Calculated properties

free-standing (011) slab of polar orthorhombic (Pca21) Hf0.5Zr0.5O2 with 8 cation layers, 1 O²⁻ per 75 Å² in excess on the positive surface with an equal deficit on the negative surface, 1×2 cell, Hf and Zr occupying alternate planes, polar along c by r2SCAN+rVV10 (remark: not checked against measurements; the bare film is only metastable) => energy of the modified slab minus that of the bare slab, per pair of charges added to the faces -1.468 eV, change in ionization potential relative to the bare film (from the bulk VBM, averaged over both surfaces) 0.20 eV
free-standing (011) slab of polar orthorhombic (Pca21) HfO2 with 8 cation layers, c as the polar axis, 3 surface oxygen exchanged one-for-one for NH on each side per 37 Å² cell by r2SCAN+rVV10 (remark: not checked against measurements; includes the effect of the field from its faces' net charge; the bare film is only metastable; it may have no barrier to the lower form; only metastable) => E_sub per O replaced by NH (referenced to the clean slab, NH3 consumed, H2O formed, negative if favored) 0.958 eV